Computed values

At the r2SCAN level, ZrZn2Ge2 (Cmcm) shows an electron–phonon coupling constant λ of 0.42, a share of the total EPC constant due to the three lowest-frequency phonon branches of 20 %, a superconducting transition temperature of 0.41 K, a superconducting critical temperature T_c (anisotropic calculation) of 0.44 K, a T_c^McMillan of 0.49 K and an Allen-Dynes superconducting critical temperature of 0.50 K.
At the r2SCAN level, MgIr2 (P63/mmc) shows an electron–phonon coupling constant λ of 0.65, a share of the total EPC constant due to the three lowest-frequency phonon branches of 21 %, a superconducting transition temperature of 2.6 K, a superconducting critical temperature T_c (anisotropic calculation) of 3.2 K, a T_c^McMillan of 2.8 K and an Allen-Dynes superconducting critical temperature of 2.9 K.
At the r2SCAN level, Mg4RuIrGe2 (P-6m2) shows an electron–phonon coupling constant λ of 0.58, a share of the total EPC constant due to the three lowest-frequency phonon branches of 43 %, a superconducting transition temperature of 1.9 K, a superconducting critical temperature T_c (anisotropic calculation) of 3.4 K, a T_c^McMillan of 2.1 K and an Allen-Dynes superconducting critical temperature of 2.2 K.
At the r2SCAN level, TiNb3Ga2C2 (P3m1) shows an electron–phonon coupling constant λ of 0.34, a share of the total EPC constant due to the three lowest-frequency phonon branches of 20 %, a superconducting transition temperature of 0.00 K, a superconducting critical temperature T_c (anisotropic calculation) of 0.16 K, a renormalized Sommerfeld coefficient γ_0(1 + λ_ep) of 9.0 mJ/(K² mol of formula units) and an electronic density of states N(E_F) for both spin directions of 0.36 per eV per atom.
According to r2SCAN, SrNiSi3 (I4mm) has an electron–phonon coupling constant λ of 0.44, a share of the total EPC constant due to the three lowest-frequency phonon branches of 22 %, a superconducting transition temperature of 0.83 K, a superconducting critical temperature T_c (anisotropic calculation) of 1.0 K, a T_c^McMillan of 0.97 K and an Allen-Dynes superconducting critical temperature of 0.98 K.
According to r2SCAN, Th2Tl (I4/mcm) has an electron–phonon coupling constant λ of 0.44, a share of the total EPC constant due to the three lowest-frequency phonon branches of 36 %, a superconducting transition temperature of 0.25 K, a superconducting critical temperature T_c (anisotropic calculation) of 0.27 K, a T_c^McMillan of 0.28 K and an Allen-Dynes superconducting critical temperature of 0.28 K.
At the PBEsol + spin-orbit coupling level, ZrPtCu4 (F-43m) shows an electron–phonon coupling constant λ of 0.14, a share of the total EPC constant due to the three lowest-frequency phonon branches of 22 %, a superconducting transition temperature of 0.00 K, a superconducting critical temperature T_c (anisotropic calculation) of 0.00 K, a renormalized Sommerfeld coefficient γ_0(1 + λ_ep) of 3.7 mJ/(K² mol of formula units) and an electronic density of states N(E_F) for both spin directions of 0.23 per eV per atom.
At the PBEsol + spin-orbit coupling level, BaPdSb2 (Cmcm) shows an electron–phonon coupling constant λ of 0.38, a share of the total EPC constant due to the three lowest-frequency phonon branches of 28 %, a superconducting transition temperature of 0.00 K, a superconducting critical temperature T_c (anisotropic calculation) of 0.11 K, a renormalized Sommerfeld coefficient γ_0(1 + λ_ep) of 4.0 mJ/(K² mol of formula units) and an electronic density of states N(E_F) for both spin directions of 0.30 per eV per atom.